Computed values

We ran MACE-MPA-0 (machine-learned potential) on Ga3Y4Zn [#44] and found that its formation enthalpy is -0.58 eV atom⁻¹.

When the Cd2HgS2Se (010) surface [#44] (8.4-Å-thick slab) is calculated with mBEEF, the electron affinity (EA) is 4.54 eV.

We ran DFT-HSE06 on Sn substituting for Ge (site 6 of 7) in Ge7S2Se2Te3 [Cm] (1 in 28) (remark: doubtful: it includes the strain energy of another functional's geometry) and found that its energy of substitution is -0.32 eV.

We ran DFT-HSE06 on the AgCu (11-20) surface [#166] (8.3-Å-thick slab) and found that its calculated Eg is 0.00 eV.

We ran DFT-HSE06 on the B6HfSc2 (10-10) surface [#191] (9.4-Å-thick slab) and found that its WF is 3.78 eV.

When AlGaInN2P [#5] is calculated with DFT-PBEsol (remark: doubtful: it relaxed to a cell whose proportions differ from the given one's by over 8%), the formation enthalpy is -0.37 eV atom⁻¹.

When Hf3In4 [#127] is calculated with DFT-HSE06, the calculated Eg is 0.00 eV.

When a neutral O vacancy (site 5 of 5) in Sr3CaFe4O12 [Amm2] (40-atom cell) is calculated with DFT-PBEsol, the DOS within ~0.4 eV of EF is 0.321 states/eV per atom, the spin polarization ratio near the Fermi energy is -41.20 %, the net spin magnetization integrated over the cell is 26.46 μB and the largest local spin magnetic moment μ_spin is 2.723 μB.

When GeHf2SiTi [#8] is calculated with DFT-PBEsol, the formation enthalpy is -0.68 eV atom⁻¹.

We ran HISS on the BaMnO6Pt (11-20) surface [#149] (10.2-Å-thick slab) and found that its calculated Eg is 1.73 eV.

We ran PET-OMAD-S (machine-learned potential) on AlTa [#141] and found that its volume is 16.4 Å^3/atom.

When Al5GaLa2 [#38] is calculated with DFT-r2SCAN, the formation enthalpy is -0.52 eV atom⁻¹.

When the CHf4N3 (11-20) surface [#164] (7.9-Å-thick slab) is calculated with DFT-r2SCAN, the DOS within ~0.2 eV of EF is 0.485 states/eV per atom.

We ran HISS on AlGa3N3P [#160] and found that its calculated width of the largest electronic gap close to EF is 1.440 eV and its calculated ε(lowest unoccupied) − ε(highest occupied) is 1.440 eV.

When Rh14SiGe [Fmm2] is calculated with MACE-MPA-0 (machine-learned potential), the G_Hill is 82.40 GPa, the Young's modulus (Voigt–Reuss–Hill average) is 224.2 GPa, the highest zone-center phonon frequency of the computed cell is 225.3 cm⁻¹, the mixing enthalpy with respect to Pmm2 Rh7Ge and Pmm2 Rh7Si is -0.040 meV per atom, the Poisson's ratio (Hill) is 0.360 and the longitudinal acoustic velocity (polycrystalline average) is 5.746 km s⁻¹.

We ran rVV10 on Bi3S2Sb3Te7 [#1] and found that its calculated width of the largest electronic gap close to EF is 0.379 eV and its calculated ε(lowest unoccupied) − ε(highest occupied) is 0.379 eV.